Calculated properties

reaction RuCp2* → Ru(Cp)* + (Cp)* on Ru(0001) precovered with 7.5 H per nm², simulation cell of 1.59 nm² in the surface plane by r²SCAN+rVV10//rev-vdW-DF2 (remark: the same calculation in rev-vdW-DF2 missed its lab check on clean surfaces' barriers; DFT didn't follow the whole path) → energy of the transition state relative to the gas-phase reactant 0.16 eV
Ir(acac)3* -> Ir(CH3C(O)CC(CH3)O)(acac)2* + H* on Ir(211), NH precoverage 5.5 per nm², 1.82 nm² cell, acac: acetylacetonate by r²SCAN+rVV10//rev-vdW-DF2 (remark: the same calculation in rev-vdW-DF2 missed its lab check on clean surfaces' barriers; the layer rearranges into a higher form than its reference, and a lower one may exist; the search may have missed a lower arrangement of the layer; any barrier to entering the layer is left out) → energy of the transition state relative to the gas-phase reactant -1.12 eV
dissociation of adsorbed MoOF4 into adsorbed MoF4 and O on CO-precovered Mo(110) (10.7 CO per nm²), simulation cell of 1.12 nm² in the surface plane by r²SCAN+rVV10//rev-vdW-DF2 (remark: the same calculation in rev-vdW-DF2 missed its lab check on clean surfaces' barriers; the barrier may be far too high, as the path may not begin at the reactant's lowest pose; the saddle has no imaginary mode on a rigid slab; any barrier to entering the layer is left out) → energy of the transition state relative to the gas-phase reactant -0.80 eV
the reaction CH3CH2OH* → CH2CH2OH* + H* on Rh(111) precovered with 1.9 acac per nm², 1.57 nm² cell, acac: acetylacetonate by rev-vdW-DF2 (remark: this method missed its lab check on clean surfaces' barriers; any barrier to entering the layer is left out) → energy of the transition state relative to the gas-phase reactant -0.19 eV